Formula & Space group & Case & Functional & Remark & Electron effective mass [m_e] & measured \\
\hline
wurtzite AlN & P63mc & +1% biaxial strain in the (10-10) plane & MS2 & - & 0.28 & - \\
WSSe & #8 & - & LDA & doubtful & 0.47 & - \\
BaSrZr₂O₆ & #25 & (001) in-plane biaxial strain of +0.75% & LAK & - & 0.55 & - \\
Cd4Te3S & Cm & - & LDA & doubtful: the gap is so narrow that the bands may be inverted & 0.05 & - \\
LaCuOSe & #129 & - & r2SCAN+D3(BJ) & - & 0.55 & - \\
Ba2ZrPbO6 & P4/mmm & - & PBEsol & - & 0.29 & - \\
zinc-blende ZnO & - & ε_biax = +3% in the (111) plane, all other strains zero & PBEsol & - & 0.10 & unstrained ZnO (wurtzite, P63mc): electron mass = 0.24 m_e \\
HfZrSi2O8 & C2/m & - & r2SCAN+D3(BJ) & doubtful & 1.24 & - \\
Hf2Zr2SnS10 & P-3m1 & +1.5% biaxial strain in the (0001) plane & PBE+D3(BJ) & - & 0.62 & - \\
Au₃NbSe₄ & #215 & - & PBEsol & - & 0.21 & - \\
Ba₂SrTi₃O₉ & #8 & (001) in-plane biaxial strain of +0.5% & r2SCAN & - & 0.95 & - \\
RbKBrI & P4/mmm & +3.6% biaxial strain in the (001) plane, other dimensions held & PBE+D3 & - & 0.38 & - \\
Mg3InGaO6 & R3m & - & PBE & - & 0.29 & - \\
Pb₂BiNbO₆ & #38 & - & PBE & doubtful: the k-points may have missed a band edge, or a crossing of bands & 0.73 & - \\
AlTaO₄ & #36 & - & PBE & doubtful & 2.09 & - \\
SbI₃ & #148 & same cell size and shape as AsI₃ & r2SCAN+D3(BJ) & - & 0.51 & - \\
Y₂HfSiO₇ & #8 & - & PW91 & - & 0.49 & - \\
Pb₃ZrHf₂O₉ & #65 & - & mBJ & doubtful & 0.37 & - \\
orthorhombic ZnGeN2 & Pna21 & +1.5% biaxial strain in the (001) plane & PBEsol & - & 0.17 & - \\
MgCd3SSe3 & R3m & +1.8% shear strain between [1-100] and [11-20] & optB88-vdW & - & 0.10 & - \\
hexagonal GeO₂ & - & uniaxial strain ∥ [11̄00]: +1.5% & WC & - & 0.41 & - \\
Ga2AlPAs2 & P3m1 & +0.75% biaxial strain in the (11-20) plane & PBEsol & - & 0.06 & - \\
WMoO₄ & #8 & under 2 GPa & rev-vdW-DF2 & doubtful & 0.64 & - \\
SnGe₃Se₄ & #6 & (001) in-plane biaxial strain of +3% & LDA & - & 0.27 & - \\